ωB97M-V//ωB97X-D3(BJ) run on gaseous Sr(C5Me5), name: (pentamethylcyclopentadienyl)strontium finished: energy of the relaxed cation relative to the cation at the neutral geometry = -0.07 eV, ΔE for anion relaxation from the neutral equilibrium structure = -0.08 eV
ωB97M-V//ωB97X-D3(BJ) run on gaseous PCl2, name: phosphorus dichloride finished: energy of the relaxed cation relative to the cation at the neutral geometry = -0.19 eV, ΔE for anion relaxation from the neutral equilibrium structure = -0.24 eV
ωB97M-V//ωB97X-D3(BJ) run on gaseous MnOF2, name: difluorooxomanganese (remark: spin-contaminated) finished: energy of the relaxed cation relative to the cation at the neutral geometry = -0.20 eV
ωB97M-V//ωB97X-D3(BJ) run on gaseous IrCl2Br, name: bromodichloroiridium (remark: a ground state's spin is unsure) finished: energy of the relaxed cation relative to the cation at the neutral geometry = -0.10 eV, ΔE for anion relaxation from the neutral equilibrium structure = -0.29 eV
ωB97M-V//ωB97X-D3(BJ) run on gaseous Mo(NtBu)2Br2, name: dibromobis(tert-butylimido)molybdenum finished: energy of the relaxed cation relative to the cation at the neutral geometry = -0.60 eV, ΔE for anion relaxation from the neutral equilibrium structure = -0.58 eV
ωB97M-V//ωB97X-D3(BJ) run on gaseous Ru(CO)3(tBu-dad), name: tricarbonyl(1,4-di-tert-butyl-1,4-diazabutadiene)ruthenium finished: energy of the relaxed cation relative to the cation at the neutral geometry = -0.36 eV, ΔE for anion relaxation from the neutral equilibrium structure = -0.42 eV
ωB97M-V//ωB97X-D3(BJ) run on gaseous SnCl3(OEt), name: trichloro(ethoxo)tin (remark: the ion is at best metastable) finished: energy of the relaxed cation relative to the cation at the neutral geometry = -0.78 eV
ωB97M-V//ωB97X-D3(BJ) run on gaseous P(SH), name: (sulfanyl)phosphorus (remark: a ground state's spin is unsure) finished: energy of the relaxed cation relative to the cation at the neutral geometry = -0.15 eV, ΔE for anion relaxation from the neutral equilibrium structure = -0.07 eV
ωB97M-V//ωB97X-D3(BJ) run on gaseous GaBr2, name: gallium dibromide finished: energy of the relaxed cation relative to the cation at the neutral geometry = -1.11 eV, ΔE for anion relaxation from the neutral equilibrium structure = -0.66 eV
ωB97M-V//ωB97X-D3(BJ) run on gaseous GaF3(NHMe2), name: (dimethylamine)trifluorogallium finished: energy change of the cation on relaxation from the neutral geometry (cation consists of weakly bound fragments) = -2.28 eV
ωB97M-V//ωB97X-D3(BJ) run on gaseous SbOCl2, name: dichlorooxoantimony finished: energy of the optimised, rearranged cation relative to the vertically ionised molecule = -1.44 eV, ΔE for anion relaxation from the neutral equilibrium structure = -0.49 eV
ωB97M-V//ωB97X-D3(BJ) run on gaseous SiMe(OMe)2, name: dimethoxo(methyl)silicon finished: energy of the relaxed cation relative to the cation at the neutral geometry = -1.51 eV, ΔE for anion relaxation from the neutral equilibrium structure = -0.68 eV